crystal	space group	system	functional	remark	result
interstitial O near the interface of amorphous ZrO2 on amorphous Al2O3	-	1.2 Å into the amorphous Al2O3 from interface 2, bonded to 1 Al + 1 O + 1 Zr at charge 0, bonded to 2 Al + 1 Zr at charge -2	HSE	one site in one model; the defect moves or rebonds away from this site; not converged with the cell's size; its depth differs with its charge; this method missed its lab check	defect effective U parameter centered on charge state -1 -0.88 eV
the gas-phase dissociation Zr(OMe)4(NHMe2)⁺ (in loosely held pieces) → Zr(OMe)4⁺ + HNMe2	-	-	ωB97M-V//ωB97X-D3(BJ)	not checked against measurements; DFT may falsely share the charge between the ion's pieces	energy of dissociation at 0 K 1.94 eV
ZrSi2	No. 63	interstitial Fe diffusion, c < a < b setting	PBEsol on r2SCAN geometries	-	μ(Fe) at the transition state 0 μB
reaction Ni(CH2CHCH2)(Cp)* → Ni(CH2CHCH2)* + (Cp)* on Ni/Si-terminated NiSi(111) precovered with 3.5 CH3 per nm²	-	slab cell with a surface area of 1.16 nm²	harmonic transition-state theory on r2SCAN+rVV10//rev-vdW-DF2	the same calculation in rev-vdW-DF2 missed its lab check on clean surfaces' barriers; the layer rearranges into a higher form than its reference, and a lower one may exist; the barrier may be far too high, as the path may not begin at the reactant's lowest pose; may be too fast, as any rise to the separated fragments isn't counted	log10 kf(200 °C) in s⁻¹ 4.9; log10 kf(300 °C) in s⁻¹ 6.2; log10 kf(400 °C) in s⁻¹ 7.2
Re substituted at the Zr position in non-crystalline Ru50Zr50	-	average over sites	r²SCAN	not checked against measurements; a learned potential made the glass; only 1 site gave a value	formation energy of the substitutional atom, bulk Re and Zr references 1.99 eV
hydroxylated α-Al2O3(0001), with 15.3 bridging OH per nm²	-	band of the Al-O stretch of OH bonded to two Al (one mode per cell) at the reacting site after the step O-H* + SiMe3Cl → O-SiMe3* + HCl, 1.4 nm² cell	r2SCAN+rVV10	the product may have lower forms; less sure, as it couples to atoms that were held	share of the assigned vibration in the band 72 %
reaction C6H6* → cyclo[CCHCHCHCHCH]* + H* on Si/Ti-terminated C54-TiSi2(131) (axes a < b < c)	-	-	RPBE//rev-vdW-DF2	not checked against measurements	reaction energy with each species adsorbed separately 0.29 eV
Si(NH2)(OCH3)3 + NH3 → Si(NH2)2(OCH3)2 + CH3OH (gas-phase protonolysis)	-	-	ωB97X-D3(BJ)	-	distance between the Si and O atoms of the reacting bond in the first reactant 1.63 Å; Mayer bond order of the first reactant's reacting silicon–oxygen bond 1.22; net charge on the Si atom in reactant 1 by Hirshfeld partitioning 0.53 e; d(H–N) of the reacting bond in the second reactant 1.01 Å; Mayer bond order of the second reactant's reacting hydrogen–nitrogen bond 1.00
HfZrO4	No. 7	Sc(Hf), polar orthorhombic phase, Hf and Zr in alternate (001) planes, charge +1, spin 1, about C1 symmetry, nucleus: O with 1 Sc at 2.15 Å, 1 Hf at 2.25 Å and 1 Zr at 2.27 Å, with the most spin, mean of 2 alike	HSE	a lower, rearranged state exists	atomic p spin population ρp (PAW sphere) 0.659 electrons
a-InZnO (In:Zn = 2:1)	-	O atom (bonded to 3 In and 2 Zn; to 3 In and 1 Zn without the defect; 2.79 Å from the defect) at an O vacancy holding one H (charge +1; as H on metal; the missing O was bonded to 2 In and 2 Zn; nearest metals Zn at 2.2 Å, Zn at 2.3 Å, In at 2.3 Å, In at 2.6 Å and In at 3.0 Å)	HSE06 on r2SCAN geometries	such values missed their lab check; a learned potential made the glass	¹⁷O NMR quadrupolar coupling parameter C_Q -1.49 MHz
Al(CH3CH(CH2)CH3)2(EtCp) adsorbed on Al/Ru-terminated RuAl(110)	-	-	rev-vdW-DF2	an adsorbate's ring lies on the surface, and has nearly left its metal; some starts fell apart, so it may be short-lived	shortest Al_ads–Al_surf distance 2.62 Å; shortest Al–Ru bond length between adsorbate and surface 2.62 Å; shortest C–Ru bond length between adsorbate and surface 2.20 Å; shortest H–Ru bond length between adsorbate and surface 1.95 Å; shortest C–Al bond length between adsorbate and surface 2.52 Å; longest Al–C bond in the adsorbed species 2.07 Å
a-GaZnO (Ga:Zn = 1:5)	-	O atom (bonded to 1 Ga and 3 Zn; 3.30 Å from the defect) at an O vacancy (charge 0; the missing O was bonded to 4 Zn; nearest metals Zn at 1.6 Å, Zn at 1.7 Å, Zn at 1.7 Å, Zn at 2.0 Å and Zn at 3.1 Å)	LAK on r2SCAN geometries	such values missed their lab check; a learned potential made the glass	¹⁷O NMR quadrupolar coupling parameter C_Q 3.70 MHz
aqueous cleavage of the Si-O bond of Si(CH3)2-O in the ring Si(CH3)2O(SiH2O) (a cluster model of a low-k organosilicate) by acid hydrolysis with H3O⁺	-	extra explicit waters: 3, etchant: 1 M, mechanism: associative	ωB97M-V/SMD//B3LYP-D4	this method missed its lab check; probably too high, as the hydronium must stay beside the bond	electronic energy of the entrance-channel complex relative to the separated-reactant asymptote -29.8 kJ/mol; electronic energy of TS1 (Si–O bond formation) relative to the isolated reactants -15.2 kJ/mol; electronic energy of the adduct intermediate relative to the separated reactants -18.8 kJ/mol; ΔE(TS2, Si–O cleavage + H transfer) vs. separated reactants -12.6 kJ/mol; relative electronic energy of the product complex (separated reactants set to zero) -124.4 kJ/mol
monoclinic Ga2O3	-	N(O)–V(Ga) pair, CN(Ga site) = 4 O at 1.84 Å on average, CN(O site) = 3 Ga at 1.87 Å on average, total moment 1 μ_B in the -1 charge state and 0 μ_B in the -2 charge state, using the metastable structure of the -2 charge state	r²SCAN	one charge is never the lowest (negative U); this method missed its lab check	transition level ε(2−/−) measured from the VBM 2.96 eV; transition level ε(2−/−) measured down from the CBM 0.06 eV
Mg-decorated Σ27 (115)[1-10] STGB in face-centered cubic Cu	-	replacing Cu, 3.01 solute atoms per nm²	r²SCAN	may depend on the cell's size	shortest magnesium-magnesium distance 2.53 Å; shortest Mg–Cu interatomic distance 2.63 Å; Mg solute Bader net charge 1.52 e; solute-induced expansion normal to the boundary (relative to the clean boundary) 0.14 Å
a single Co adatom on one layer of pseudomorphic Co on Ru(0001)	-	-	GGA-PBEsol	the added element's arrangement is assumed	d_min(adatom–Co) at the saddle point of the lowest-energy hopping path 2.16 Å; transition-state height above the clean surface's topmost atom, for the lowest-barrier hop 1.44 Å; q_Bader(TS), lowest-barrier hop -0.01 e; magnitude of the adatom's Hirshfeld magnetic moment (spin only) at the easiest hop's transition state 2.10 μB
Si	-	Co(Si), q = +1	HSE06 (partly with r2SCAN force constants) + T-matrix	not checked against measurements; from a small supercell, whose images affect the defect strongly	f_res,min from the phonon scattering phase shifts, sharp or broad resonance 3.0 THz
amorphous In-Zn oxide (In:Zn = 1:5)	-	O atom (neighbours Zn at 1.95 Å (which has 4 O), Zn at 2.03 Å (4 O), Zn at 2.16 Å (4 O), In at 2.25 Å (6 O)), defect-free, quenched sample 3, 1 eV broadening, energy scale calibrated to ZnO's measured peak	r2SCAN with half a core hole	not checked against measurements; a learned potential made the glass	O K-edge σ_abs at peak 1 of 3 1.05 Mb; O K-edge absorption cross section at the 2nd of 3 peaks 1.21 Mb; σ_peak (O K-edge XAS, peak 3 of 3) 0.52 Mb
a-InZnO (In:Zn = 1:3)	-	O atom (bonded to 4 Zn; 3.59 Å from the defect) at an O vacancy (charge 0; the missing O was bonded to 2 In and 2 Zn; nearest metals In at 1.5 Å, In at 2.0 Å, Zn at 2.5 Å, Zn at 2.9 Å and Zn at 3.0 Å)	HSE06 on r2SCAN geometries	such values missed their lab check; a learned potential made the glass; includes a lasting rearrangement of the glass	¹⁷O NMR quadrupolar coupling parameter C_Q 2.03 MHz
gas-phase abstraction Ti(CH3CH(CH3)O)4 + OH → Ti(CH3CH(CH2)O)(CH3CH(CH3)O)3 + H2O	-	-	transition-state theory with Eckart tunneling on ωB97M-V//ωB97X-D3(BJ)	not checked against measurements; overstated, as the saddle lies below the reactants	high-pressure-limit log₁₀(reaction efficiency per collision) at 100 °C -2.2; high-pressure-limit log₁₀(reaction efficiency per collision) at 200 °C -2.7; high-pressure-limit log₁₀(reaction efficiency per collision) at 300 °C -3.0; high-pressure-limit log₁₀(reaction efficiency per collision) at 400 °C -3.2
the reaction 1/2 [Cu(iPr-amd)]2(g) + 2 [AlH(CH3)2]2(g) → CuAl(s) + Al(iPr-amd)(CH3)2(g) + 2 Al(CH3)3(g) + 2 H2(g)	-	iPr-amd: N,N'-diisopropylacetamidinate	optB88-vdW//rev-vdW-DF2	this method missed its lab check, putting depositions too far uphill	reaction energy without zero-point or thermal corrections -0.98 eV; thermodynamic driving force as ΔG of reaction at 200 °C, each gas at 1 bar -2.80 eV; thermodynamic driving force as ΔG of reaction at 300 °C, each gas at 1 bar -3.15 eV; thermodynamic driving force as ΔG of reaction at 400 °C, each gas at 1 bar -3.50 eV
a single Mn adatom on β-Si3N4(10-10) with 4.5 NH2 and 4.5 NH per nm²	-	unreacted with the surface	GGA-PBEsol	the same calculation in r2SCAN+rVV10 missed its lab check	binding energy relative to the free atom (positive = bound) 0.68 eV
clean Ge(100)-p(2×2) with buckled dimers	-	Si atom (bonded to 3 H and N; one of 3 alike) of intact adsorbed trisilylamine, coverage 0.78 × 10¹⁴ cm⁻²	r2SCAN ΔSCF on r2SCAN+rVV10 geometries	its lab check passed, but had no case like this; at best metastable, as a reacted form is lower	EB(Si 2p3/2) (adsorbate-free surface E_vac = 0, calibrated to one experimental line) 106.44 eV
cassiterite (SnO2)	-	As(O), defect charge +3, off-center As resembling an interstitial next to a vacancy, scattering by free carriers excluded, 1e20 defects per cm³, mean over crystal directions	PBEsol (partly with r2SCAN force constants) + T-matrix and Boltzmann transport	the same calculation in r2SCAN missed its lab check on dopants that give free carriers; the defect's scattering is probably a little low	lattice thermal conductivity κL at 200 K 22.6 W/m-K; lattice thermal conductivity κL at 400 K 14.3 W/m-K; lattice thermal conductivity κL at 600 K 10.6 W/m-K
outward hopping of N at the Al termination of NiAl(100)	-	10.6 at./nm² of adsorbed N (7 per simulation cell), weakest-bound atom migrating from the deeper (2.15–4.3 Å) to the shallower (≤ 2.15 Å) subsurface region, most stable site in each, others as surface spectators	rev-vdW-DF2	not checked against measurements; not the effective barrier, as the route passes a lower minimum that would trap the atom	transition-state energy relative to the initial state, excluding zero-point energy 2.76 eV
wurtzite AlN	P63mc	Hf on Al's site next to Ti on Al's site, charge +1, spin 1/2, about Cs symmetry	PBEsol on HSE06 geometries	-	spin population summed over all Al atoms 0.08 electrons; spin population summed over all Hf atoms 0.07 electrons; spin population summed over all N atoms 0.15 electrons; spin population summed over all Ti atoms 0.70 electrons
reactant complex of the gas-phase insertion Ti(N(CH3)2)2Cl2 + SiCl2 → Ti(N(CH3)2)2(SiCl3)Cl	-	in the singlet electronic state	ωB97M-V//ωB97X-D3(BJ)	not checked against measurements	ΔH(298 K) relative to separated reactants -43.1 kJ/mol
CdTe	-	Re(Cd), q = +1	r²SCAN	such values missed their lab check, which had only other elements	Te 3d ΔBE (initial state, defective minus perfect crystal, 4-atom average at 2.6 Å from the defect center) 0.68 eV; Cd 3d ΔBE (initial state, defective minus perfect crystal, 11-atom average at 4.6 Å from the defect center) 0.28 eV
single F atom on free-standing nanoporous graphene (one hexagon of six C atoms removed, 6 pore-edge atoms substituted by N)	-	-	HSE06-D3(BJ) on r2SCAN+rVV10 geometries	r2SCAN+rVV10 missed the one such barrier measured; partly strain, at r2SCAN+rVV10's lattice constant	energy barrier for passing through the sheet from the landing site 0.94 eV; relative energy ΔE at the permeation TS (vs. free atom) -0.40 eV; energy of the penetration transition state referenced to ½ F2 0.36 eV; TS energy for passing through the layer relative to the pristine-layer adatom 0.84 eV
wurtzite-structured ZnO(10-10) with no adsorbates	-	reaction SiCl3* → SiCl2* + Cl* (further dissociation; following Si2Cl6 → SiCl3* + SiCl3*; the grafted Si is bonded to one O of the surface; SiCl3 = trichlorosilyl), in-plane supercell area 1.34 nm²	r2SCAN+rVV10	-	ZPE correction to the barrier -0.02 eV; zero-point energy correction to the reaction energy -0.01 eV
Al(CH3)2Cl* ⟶ Al(CH3)Cl* + CH3* on Al/Sc-terminated Al3Sc(111) with a Cp areal density of 3.0 per nm²	-	slab cell with a surface area of 2.03 nm²	r2SCAN+rVV10//rev-vdW-DF2	the same calculation in rev-vdW-DF2 missed its lab check on clean surfaces' barriers; the surface itself rearranges; may include a further rebuilding of the surface; any barrier to entering the layer is left out	ETS − E(gas-phase reactant) -0.09 eV
Ti	No. 194	suspended 1.16 nm diameter [2-1-10]-oriented nanowire, temperature 300 K, axial current flow, 18 atoms in the 1D unit cell	PBEsol on rescaled r2SCAN geometries	not checked against measurements; partly reconstructed from the ideal cut; a lower magnetic state may have been missed; another spin state competes	ballistic Landauer conductance 9.35 G₀; ballistic conductance per unit area 0.699 ×10¹⁵ S/m²; area-normalized ballistic conductance relative to bulk 1.07; ratio of electrical conductivity to that of the bulk for a common constant relaxation time 0.631; majority-spin fraction of the ballistic conductance 42 %